Computed values

N2 Na1 Ta1 [#122] was studied in PET-MAD-S 1.6 (machine-learned potential), where its lowest zone-centre optic mode frequency (negative when imaginary) equals 132.3 cm^-1.

Cu3 Pd1 Pt2 [#123] was studied in MACE-MPA-0 (machine-learned potential), where its lowest zone-centre optic mode frequency (negative when imaginary) equals 65.69 cm^-1.

Ir7 Rh2 [#162] was studied in PET-MAD-S 1.6 (machine-learned potential), where its lowest zone-centre optic mode frequency (negative when imaginary) equals 81.66 cm^-1.

Within PET-OMat-S (machine-learned potential), Ba3 Ge2 In4 [#12] is found to have a lowest zone-centre optic mode frequency (negative when imaginary) of 28.22 cm^-1.

Zr6PdIn [I4/mmm] was studied in PET-OMat-S (machine-learned potential), where its lowest zone-centre optic mode frequency (negative when imaginary) equals 51.97 cm^-1.

Within SevenNet-0 (machine-learned potential), Pd8 W1 [#139] is found to have a lowest zone-centre optic mode frequency (negative when imaginary) of 87.58 cm^-1.

Within DFT-PBEsol, As4 W5 [#87] is found to have a lowest zone-centre optic mode frequency (negative when imaginary) of 96.98 cm^-1.

Ag1 Bi1 Mg1 [#129] was studied in PET-OMat-S (machine-learned potential), where its lowest zone-centre optic mode frequency (negative when imaginary) equals 25.42 cm^-1.

F1 La1 O4 Te1 [#12] was studied in DFT-PBEsol, where its lowest zone-centre optic mode frequency (negative when imaginary) equals 47.66 cm^-1.

Ga2 Mo1 Ta2 [#127] was studied in DFT-PBEsol, where its lowest zone-centre optic mode frequency (negative when imaginary) equals 55.19 cm^-1.

As4 Ga2 In3 Sb1 [#160] was studied in PET-OMat-S (machine-learned potential), where its lowest zone-centre optic mode frequency (negative when imaginary) equals 20.48 cm^-1.

Within DFT (LDA), S2 Se4 Sn3 [#12] is found to have a lowest zone-centre optic mode frequency (negative when imaginary) of 42.94 cm^-1.